DFT results

P substituting for Al at the coincidence interface of NiAl(110) with bcc Ta(110), most stable solute site, one solute atom every 0.70 nm², 2:3 match of surface cells, rotated 0°, Ta strained 0.1% and 0.1% in-plane
functional: r2SCAN meta-GGA
remark: an idealized interface, with no sites tried inside the Ta
shortest P-Ni distance from the solute: 2.29 Å
shortest P-Ta distance from the solute: 2.61 Å
shortest P-Al distance from the solute: 2.91 Å
net Bader charge of the P solute: -0.77 e
Voronoi volume of the P solute: 11.8 Å³

P replacing Al at the Σ9 (221) symmetric tilt boundary about [1$\bar{1}$0] in CsCl-type NiAl, preferred segregation site, areal solute density 1/0.74 nm⁻²
functional: r2SCAN meta-GGA
shortest P-Ni distance from the solute: 2.21 Å
shortest P-Al distance from the solute: 2.56 Å
net Bader charge of the P solute: -0.85 e
Voronoi volume of the P solute: 11.9 Å³